{"compound": "gaseous SrH⁺", "system": "singlet, cation of: strontium monohydride", "method": "ωB97X-D3(BJ)", "Hirshfeld charge on the Sr atom [e]": 1.29, "Hirshfeld charge on the H atom [e]": -0.29}
{"compound": "clean GaN(10-10)", "system": "band of the bend of NH bonded to three Ga (2 modes per cell) at the reacting site after the step H2O(g) → OH* + H* (at two bonded surface atoms (bare Ga and bare N)), 1.3 nm² cell", "method": "GGA-PBEsol", "remark": "the product may have lower forms", "harmonic wavenumber (intensity-weighted mean) [cm-1]": 919}
{"compound": "Cu₂O(100) with 5.6 bridging OH per 100 Å² (model for the native oxide on copper)", "system": "reaction O-H* + HfCl4 → O-HfCl3* + HCl at a full inhibitor layer of aniline (bound by aniline + OH* → C6H6N* + H2O; 4.2 per nm²), less one molecule per cell,, slab cell with a surface area of 1.43 nm²", "method": "r2SCAN+rVV10", "remark": "not checked against measurements", "transition-state energy (relative to the separated reactants) [eV]": -0.54, "activation barrier (from the adsorbed state) [eV]": 0.84, "shift of the transition-state energy by the inhibitor (inhibited less uninhibited surface, each at its best site) [eV]": 0.38, "reaction energy (from the separated reactants to the adsorbed products) [eV]": -0.75, "reaction energy (from the separated reactants to the separated products) [eV]": -0.58}
{"compound": "α-quartz silica", "system": "vacancy on the silicon sublattice, charge -1, spin 1/2, about C1 symmetry, nucleus: O with 1 O at 1.44 Å and 1 Si at 1.74 Å, part of the defect, 2.92 Å from the atom with the most spin", "method": "r2SCAN on HSE06 geometries", "remark": "this charge is never the stable one", "quadrupole coupling eQVzz/h of ¹⁷O [MHz]": -20.1, "net spin on the atom (in its Voronoi cell) [electrons]": 0.036}
{"compound": "amorphous In-Ga-Zn-O (In:Ga:Zn = 2:1:2)", "system": "O atom (neighbours Ga at 1.81 Å (which has 4 O), In at 2.01 Å (4 O), Zn at 2.02 Å (4 O); 1.88 Å from the defect) at an O vacancy (charge +2; the missing O was bonded to 2 In, 1 Ga and 1 Zn; nearest metals Ga at 2.1 Å, Zn at 2.4 Å, In at 2.4 Å, In at 2.6 Å and Ga at 3.2 Å)", "method": "LAK ΔSCF on r2SCAN geometries", "remark": "not checked against measurements; a learned potential made the glass; without the cell's charged background, about 0.2 eV higher per unit of positive charge", "core-level O 1s binding-energy shift (relative to its element's mean in the defect-free film) [eV]": 0.90}
{"compound": "h-boron nitride", "space_group": "P6₃/mmc", "system": "vacancy on the boron sublattice, at the measured lattice, charge -2, spin 1/2, about Cs symmetry, nucleus: B with 3 N at 1.43 to 1.45 Å, 3.78 Å from the atom with the most spin, mean of 2 alike", "method": "r2SCAN on HSE06 geometries", "remark": "in a test radical the isotropic part was over 25% off the all-electron value", "isotropic ¹¹B hyperfine coupling a [MHz]": 2.37, "axial ¹¹B hyperfine coupling b (A∥ = a + 2b) [MHz]": 0.57}
{"compound": "gaseous IrI4⁺", "system": "singlet, cation of: iridium tetraiodide", "method": "ωB97M-V//ωB97X-D3(BJ)", "electronic energy of the triplet relative to the singlet [eV]": 0.50}
{"compound": "splitting of chemisorbed SiBr₂Cl into adsorbed SiBr₂ and a chlorine adatom on Si-terminated TaSi₂(10-12)", "method": "harmonic transition-state theory on rev-vdW-DF2", "remark": "this method missed its lab check on barriers", "log10 of the forward rate constant in s⁻¹ (200 °C)": 10.9, "log10 of the forward rate constant in s⁻¹ (300 °C)": 11.2, "log10 of the forward rate constant in s⁻¹ (400 °C)": 11.4, "log10 of the backward rate constant in s⁻¹ (300 °C, per site at unit coverages)": 9.7}
{"compound": "silicon (Si)", "system": "germanium–silicon complex (Ge_Si–Siᵢ), charge +1, spin 1/2, about Cs symmetry, nucleus: Si with 3 Si at 2.37 to 2.39 Å and 1 Ge at 2.42 Å, 2.8 Å from the atom with the most spin", "method": "HSE", "remark": "this charge is never the stable one; the isotropic part lacks core polarization", "principal ²⁹Si hyperfine value (smallest in size) [MHz]": -87.5, "principal ²⁹Si hyperfine value (middle in size) [MHz]": -88.8, "principal ²⁹Si hyperfine value (largest in size) [MHz]": -89.0}
{"compound": "H loss from adsorbed Mo(NH₂)I₃ to give Mo(NH)I₃* and H* on β-Mo₂N(001) with Mo/N termination", "method": "harmonic transition-state theory on r2SCAN+rVV10//rev-vdW-DF2", "remark": "the same calculation in rev-vdW-DF2 missed its lab check on barriers; the program warned about an electronic state; close to its periodic image, so may depend on the cell's size; may include the slab's own magnetism", "log10 of the forward rate constant in s⁻¹ (200 °C)": 0.0, "log10 of the forward rate constant in s⁻¹ (300 °C)": 2.4, "log10 of the forward rate constant in s⁻¹ (400 °C)": 4.1}
{"compound": "amorphous InGaZnO₄ capped with amorphous SiO₂", "system": "O atom (bonded to 1 Si at 1.61 Å and 1 In at 2.00 Å with an angle of 132°; 1.8 Å from the defect's centre; 0.9 Å into the amorphous SiO2 from the interface) at an O vacancy with added 2 H (charge +2; 1.0 Å into the amorphous SiO2 from the interface) in a stack", "method": "HSE06 ΔSCF", "remark": "atoms' shifts narrowly missed their lab check; one small model of the interface; includes a wider rearrangement of the stack; includes this model's interface dipole", "core-level O 1s binding-energy shift (relative to the mean line inside the amorphous InGaZnO4 without the defect) [eV]": 1.40}
{"compound": "the reaction HCl* → Cl* + H* on Ni/Si-terminated NiSi(111) precovered with 3.5 Cl per nm²", "system": "1.16 nm² cell", "method": "RPBE//rev-vdW-DF2", "remark": "not checked against measurements; the layer rearranges into a higher form than its reference, and a lower one may exist", "reaction energy (each species adsorbed separately) [eV]": -0.66}
{"compound": "MoI3 adsorbed on Si-terminated Mo5Si3(110)", "method": "rev-vdW-DF2", "remark": "this method missed its lab check", "adsorption energy (negative if bound) [eV]": -5.90, "formation energy (against Mo(s), HI(g) and H2(g)) [eV]": -5.02}
{"compound": "Ti(HCl)(NH2)CpCl2 adsorbed on N/Ti-terminated TiN(100)", "method": "RPBE//rev-vdW-DF2", "remark": "the same calculation in rev-vdW-DF2 missed its lab check; some starts fell apart, so it may be short-lived", "formation energy (against Ti(s), CH4(g), HCl(g), NH3(g) and H2(g)) [eV]": 2.39}
{"compound": "gaseous Nb(OH)2", "system": "name: dihydroxoniobium", "method": "ωB97M-V without VV10//ωB97X-D3(BJ)", "dipole moment [D]": 0.07}
{"compound": "F on O's site in amorphous InGaZnO4 (cooled at 270 K/ps)", "system": "at an O site originally bonded to Ga at 1.84 Å, Zn at 2.05 Å, In at 2.14 Å, Zn at 2.18 Å, Fermi level at the conduction band minimum, against ½F2 and ½O2", "method": "HSE", "remark": "a learned potential made the glass; not checked against measurements; one site in one model", "formation energy (charge +1) [eV]": -0.38, "formation energy (charge -1) [eV]": 1.20}
{"compound": "YOsB2", "space_group": "Pnma", "system": "r2SCAN structure, axes b < a < c", "method": "r²SCAN", "ballistic conductance per area (across the (001) plane) [×10¹⁵ S/m²]": 0.209, "ballistic conductance per area (across the (100) plane) [×10¹⁵ S/m²]": 0.263, "ballistic conductance per area (across the (010) plane) [×10¹⁵ S/m²]": 0.226, "ballistic conductance per area (across the (110) plane) [×10¹⁵ S/m²]": 0.241, "ballistic conductance per area (across the (101) plane) [×10¹⁵ S/m²]": 0.227, "ballistic conductance per area (across the (011) plane) [×10¹⁵ S/m²]": 0.221}
{"compound": "Hf_Cu defect 5.4 Å below the Cu(100) surface", "method": "r2SCAN+rVV10 on rescaled rev-vdW-DF2 geometries", "remark": "the same calculation in rev-vdW-DF2 missed its lab check on pure metals", "substitution energy (Hf taken from solid Hf, Cu returned to solid Cu) [eV]": 0.29}
{"compound": "amorphous ternary oxide containing indium and zinc in a mole ratio of 1 to 2", "system": "In atom (neighbours O at 2.07, 2.14, 2.17 and 2.33 Å; nearest metal Zn at 3.01 Å; 2.53 Å from the defect) at an O vacancy (charge +1; the missing O was bonded to 1 In and 3 Zn; nearest metals Zn at 1.9 Å, Zn at 2.5 Å, In at 2.5 Å, Zn at 2.7 Å and Zn at 3.0 Å)", "method": "HSE06 on r2SCAN geometries", "remark": "a learned potential made the glass; this form is never the stable one in HSE06", "net s spin on the atom (in its PAW sphere) [electrons]": 0.071, "net p spin on the atom (in its PAW sphere) [electrons]": 0.052, "net d spin on the atom (in its PAW sphere) [electrons]": 0.007}
{"compound": "Mo(110)-(2×1) with 0.5 ML of O in threefold hollow sites", "system": "surface Mo atom (bonded to O and 10 Mo, and to Cl of the adsorbate; 1.1 Å below the adsorbate-free surface's top heavy atom) beside intact adsorbed AlMe2Cl, 0.89 nm⁻² coverage", "method": "r2SCAN+rVV10", "remark": "at best metastable, as a reacted form is lower", "bond length Mo-O [Å]": 2.06, "shortest bond length Mo-Mo [Å]": 2.61, "longest bond length Mo-Mo [Å]": 3.19, "bond length Mo-Cl (to the adsorbate) [Å]": 2.61}
{"compound": "titanium-doped ZrO₂ in the polar Pca2_1 phase, Ti on 18.8% of cation sites", "system": "σ = 0, single SQS configuration, Zr₂₆Ti₆O₆₄", "method": "r2SCAN+rVV10", "density [g/cm³]": 5.760, "effective polar phonon frequency [cm-1]": 265}
{"compound": "ruthenium (Ru)", "space_group": "P6₃/mmc", "system": "copper on a lattice site", "method": "PBEsol on r2SCAN geometries", "remark": "not checked against measurements", "solution energy (against bulk Cu) [eV]": 0.98}
{"compound": "gas-phase dissociative electron attachment e⁻ + 1,2,4,5-C6H2F4 → C6H2F3 (SMILES Fc1[c]cc(F)c(F)c1) + F⁻", "system": "parent molecule: 1,2,4,5-tetrafluorobenzene", "method": "PBE0-D3(BJ)//ωB97X-D3(BJ)", "remark": "not checked against measurements", "thermochemical threshold energy at 0 K [eV]": 2.04}
{"compound": "single GeSe sheet adopting the SnS crystal structure", "system": "strained by -2% along zigzag and clamped along armchair, atoms relaxed from a polar structure", "method": "r²SCAN", "remark": "not checked against measurements", "lattice constant along the armchair axis [Å]": 4.753, "lattice constant along the zigzag axis [Å]": 3.678, "thickness between its outer atomic planes [Å]": 2.62, "polar displacement of the metals along the armchair axis [Å]": 0.636, "2D stress along the armchair axis (positive if tensile) [N/m]": -0.39, "2D stress along the zigzag axis (positive if tensile) [N/m]": -1.00}